DFT results

1. Al₂Sc (Fd3̄m), Sc self-interstitial: PBEsol + transition-state theory with r2SCAN vibrations (remark: the same calculation in r2SCAN missed its lab check on diffusion in compounds; its lowest form is Sc on Al's site plus Al interstitial; a lower path may exist) lg D of the migrating defect, D in cm² s⁻¹, 300 °C -7.6
2. Ni adatom on Ni/Si-terminated δ-Ni2Si(001), unreconstructed, termination with the lowest surface energy: r2SCAN + transition-state theory with r2SCAN vibrations (remark: this method missed its lab check on pure metals' adatoms; this ideal face wouldn't be stable in equilibrium) log10 of the defect diffusion coefficient along [010] in cm²/s at 300 °C -7.9
3. Re₂Al (I4/mmm), Re–vacancy pair on the Al sublattice: RPBE + transition-state theory with r2SCAN vibrations (remark: the same calculation in r2SCAN missed its lab check on diffusion in compounds; an unusually large prefactor, for which the harmonic approximation is untested) log10 of the defect diffusion coefficient along the c axis in cm²/s at 300 °C -36.4
4. the Al vacancy on Li-terminated L12 Al3Li(100), top atoms shifted to the lowest form found in the cut's own cell: RPBE + transition-state theory with r2SCAN vibrations (remark: the same calculation in r2SCAN missed its lab check on pure metals' adatoms; this form of the face wouldn't be stable in equilibrium) log10 D of the defect itself, not weighted by its concentration, in cm²/s at 300 °C -6.7
5. Al adatom on Al/Ta-terminated D022 Al3Ta(112), ideal truncation of the bulk crystal: PBEsol + transition-state theory with r2SCAN vibrations (remark: the same calculation in r2SCAN missed its lab check on pure metals' adatoms; uses lower magnetic states in which it wasn't relaxed) log10 of the defect diffusion coefficient along [111̄] in cm²/s at 300 °C -4.0, base-10 logarithm of the surface mass-transport coefficient δD in cm³ s⁻¹ in the [111̄] direction at 100 °C, stoichiometric material -20.9, base-10 logarithm of the surface mass-transport coefficient δD in cm³ s⁻¹ in the [111̄] direction at 300 °C, stoichiometric material -17.0, base-10 logarithm of the surface mass-transport coefficient δD in cm³ s⁻¹ in the [111̄] direction at 400 °C, stoichiometric material -16.0
6. hafnium monosilicide (HfSi) (Pnma), vacant Si site: r2SCAN + transition-state theory with r2SCAN vibrations (remark: this method missed its lab check on diffusion in compounds) log10 of the defect diffusion coefficient along the c axis in cm²/s at 300 °C -32.3
7. ruthenium aluminide (RuAl) (Pm3̄m), vacant Ru site: PBEsol + transition-state theory with r2SCAN vibrations (remark: the same calculation in r2SCAN missed its lab check on diffusion in compounds; uses lower magnetic states in which it wasn't relaxed) lg D of the migrating defect, D in cm² s⁻¹, 300 °C -21.9
8. hafnium disilicide (HfSi₂) (Cmcm), vacant Si site: PBEsol + transition-state theory with r2SCAN vibrations (remark: the same calculation in r2SCAN missed its lab check on diffusion in compounds) log10(D_defect,b / cm² s⁻¹) at 300 °C -16.3
9. nickel monoaluminide (NiAl) (Pm3̄m), Ni–vacancy pair on the Al sublattice: r2SCAN + transition-state theory with r2SCAN vibrations (remark: this method missed its lab check on diffusion in compounds; its lowest form is Ni vacancy plus 2 × Ni on Al's site) lg D of the migrating defect, D in cm² s⁻¹, 300 °C -20.7
10. rhodium silicide (RhSi) (Pnma), Rh self-interstitial: r2SCAN + transition-state theory with r2SCAN vibrations (remark: this method missed its lab check on diffusion in compounds; a lower path may exist) log10 of the defect diffusion coefficient along the c axis in cm²/s at 300 °C -17.8
11. Ru self-adatom on hcp Ru(101̄2), unreconstructed, termination with the lowest surface energy: RPBE + transition-state theory with r2SCAN vibrations (remark: the same calculation in r2SCAN missed its lab check; uses lower magnetic states in which it wasn't relaxed) log10 of the defect diffusion coefficient along [010] in cm²/s at 300 °C -10.8, log10 of the surface diffusion coefficient for mass transport times layer thickness, δD_s in cm³/s, along [010] at 100 °C -27.2, log10 of the surface diffusion coefficient for mass transport times layer thickness, δD_s in cm³/s, along [010] at 300 °C -21.2, log10 of the surface diffusion coefficient for mass transport times layer thickness, δD_s in cm³/s, along [010] at 400 °C -19.6
12. ScAl (Pm3̄m), vacant Al site: PBEsol + transition-state theory with r2SCAN vibrations (remark: the same calculation in r2SCAN missed its lab check on diffusion in compounds) lg D of the migrating defect, D in cm² s⁻¹, 300 °C -17.1